Calculated properties

Cs2NaMnO4 [#11] | r²SCAN+U | opposite-spin valence band edge below the VBM: 1.20 eV | opposite-spin conduction band edge above the CBM: 0.73 eV